First-principles data

Formula, Symmetry, System, Method, Remark, E_f [eV/atom]
trigonal Nb₂CSe₂, #164, -, r2SCAN+D3(BJ), -, -0.93
Hf6Fe2CoN6, Fmmm, -, r²SCAN, -, -1.57
orthorhombic Ag₅RhCo₆Al₄, #42, -, r²SCAN, doubtful: it relaxed to a cell whose proportions differ from the given one's by over 8%, -0.08
orthorhombic InGa₂AsSb₂, #44, -, PET-OMat-S+D3(BJ) (machine-learned potential), -, -0.12
orthorhombic CoCuInBi, #31, -, r²SCAN, -, 0.25
tetragonal V₃S₂, #139, -, rev-vdW-DF2, doubtful: it includes the strain energy of another functional's geometry, -0.83
1T-CrTe2, P-3m1, -, rev-vdW-DF2, -, -0.15
hexagonal SrHg₃, #194, -, r²SCAN, -, -0.47
Nb4Pt, Fmmm, -, SevenNet-l3i5 (machine-learned potential), -, -0.21
Rb2NbVO2I8, P-1, -, r2SCAN+D3(BJ), -, -1.45
cubic Ca₂MgMoO₆, #225, -, HSE, -, -2.63
orthorhombic Sr₂Au₂Sb, #71, -, GGA-PBEsol, -, -0.78
ZrSn2S2Se4, C2/m, "sheet, 1 layer", r2SCAN+D3(BJ), -, -0.75
trigonal TiNbMn₄, #164, -, r²SCAN, "doubtful: the cells may be in different spin or electronic states, so their differences needn't come from the stated change", 0.06
orthorhombic Ag₂HgSnS₂Se₂, #42, -, SevenNet-0 (machine-learned potential), -, -0.24
HfPo, P63/mmc, -, MS-PBEl, doubtful: it includes the strain energy of another functional's geometry, -0.17